Tl<sub>2</sub>ThLi<sub>2</sub>S<sub>4</sub> (C2/m), neutral S-on-Tl antisite, 36-atom supercell, referenced to the pure elements by MACE-MPA-0 (machine-learned potential) → defect formation energy 1.37 eV
Sn<sub>2</sub>Cd<sub>2</sub>PSb<sub>3</sub> (C2), neutral Cd vacancy, 32-atom supercell, referenced to the pure elements by rev-vdW-DF2 (remark: doubtful: it includes the strain energy of another functional's geometry) → defect formation energy 1.01 eV
NbZrTe<sub>4</sub> (P-3m1), neutral Zr vacancy, 24-atom supercell, referenced to the pure elements by optB88-vdW (remark: doubtful: it includes the strain energy of another functional's geometry) → defect formation energy 4.07 eV
BiAuLa (P6<sub>3</sub>/mmc), neutral Au vacancy, 36-atom supercell, referenced to the pure elements by vdW-DF2 (remark: doubtful: it includes the strain energy of another functional's geometry) → defect formation energy 0.13 eV
SnTaZr<sub>2</sub>Se<sub>8</sub>, neutral Se vacancy (site 4 of 8) in a sheet, 36-atom supercell, referenced to the pure elements by r²SCAN → defect formation energy 2.24 eV
Ga<sub>2</sub>PdY<sub>3</sub>Mg<sub>3</sub> (P31m), neutral Y vacancy, 27-atom supercell, referenced to the pure elements by LAK (remark: doubtful: it includes the strain energy of another functional's geometry) → defect formation energy 3.48 eV
BiSc<sub>4</sub>Te<sub>2</sub>Se (P2/m), neutral Te vacancy (site 1 of 2), 32-atom supercell, referenced to the pure elements by r²SCAN → defect formation energy 3.72 eV
Zn<sub>8</sub>MoTa<sub>3</sub> (P3m1), neutral Zn vacancy (site 4 of 4), 36-atom supercell, referenced to the pure elements by r²SCAN → defect formation energy 1.95 eV
Pb<sub>3</sub>Zr<sub>5</sub>Te (P6<sub>3</sub>/mcm), neutral Zr vacancy (7-fold site), 36-atom supercell, referenced to the pure elements by PET-OMAD-S (machine-learned potential) → defect formation energy 1.11 eV
ordered Sn<sub>0.375</sub>Si<sub>0.125</sub>Ge<sub>0.5</sub> (Amm2), neutral Ge-on-Si antisite, 32-atom supercell, referenced to the pure elements by r2SCAN+D3(BJ) → defect formation energy -0.21 eV
Mn<sub>2</sub>Nb (P6<sub>3</sub>/mmc), neutral Nb vacancy, 36-site supercell, μ_Nb at the Nb-rich limit by PET-OMat-S (machine-learned potential) → defect formation energy 3.11 eV
HfCo4Ag (F-43m), neutral N interstitial, 24-atom cell, from the pure elements by r²SCAN → defect formation energy 0.71 eV
ZnY<sub>2</sub>Sb<sub>4</sub> (P-4m2), neutral Sb vacancy (site 2 of 3), 28-atom supercell, referenced to the pure elements by GGA-PBEsol → defect formation energy 1.08 eV
Sn<sub>3</sub>Pb<sub>3</sub>SeTe<sub>5</sub> (P2/m), neutral Pb vacancy (next to 2 Se and 4 Te), 24-atom supercell, referenced to the pure elements by LDA → defect formation energy 1.23 eV
Al<sub>3</sub>NiCoIrZr<sub>3</sub> (P3), neutral Ir-on-Al antisite, 27-atom supercell, referenced to the pure elements by GGA-PBEsol → defect formation energy 0.57 eV
PtHfGe (Pnma), neutral Pt self-interstitial, 24-atom supercell, referenced to the pure elements by rev-vdW-DF2 (remark: doubtful: it includes the strain energy of another functional's geometry) → defect formation energy 4.63 eV
Co<sub>3</sub>CrMg<sub>2</sub>S<sub>8</sub> (R-3m), neutral Mg vacancy, 28-atom supercell, referenced to the pure elements by r²SCAN (remark: not the ground state) → defect formation energy 4.28 eV
Co<sub>2</sub>IrTi<sub>3</sub> (P4/mmm), neutral Ti vacancy (8-fold site), 24-atom supercell, referenced to the pure elements by GGA-PBEsol (remark: doubtful: a label or description may not fit the structure that was computed) → defect formation energy 2.74 eV
Al<sub>2</sub>GaN<sub>3</sub> (P31m), neutral Al vacancy (site 2 of 2), 36-atom supercell, referenced to the pure elements by GGA-PBEsol → defect formation energy 9.51 eV
Sc<sub>5</sub>Sb<sub>4</sub>Bi (Immm), neutral Sc vacancy (site 1 of 3), 30-atom supercell, referenced to the pure elements by r2SCAN+SOC (remark: doubtful: it includes the strain energy of another functional's geometry) → defect formation energy 3.69 eV
W<sub>2</sub>Nb (P-3m1), neutral W-on-Nb antisite, 36-site supercell, μ_Nb at the Nb-rich limit by HSE (remark: doubtful: it includes the strain energy of another functional's geometry) → defect formation energy 0.16 eV
YCoSb2 (P4/nmm), neutral Co vacancy, 32-atom cell, from the pure elements by GGA-PBEsol → defect formation energy -0.10 eV
Cu<sub>5</sub>Mg (F-43m), neutral Cu vacancy (6-fold site), 48-site supercell, μ_Cu at the Cu-rich limit by HSE (remark: doubtful: it includes the strain energy of another functional's geometry) → defect formation energy 0.60 eV
Tl<sub>2</sub>Y<sub>2</sub>SSe<sub>3</sub> (P3m1), neutral Y vacancy (next to 6 Se), 32-atom supercell, referenced to the pure elements by HSE (remark: doubtful: it includes the strain energy of another functional's geometry) → defect formation energy 8.14 eV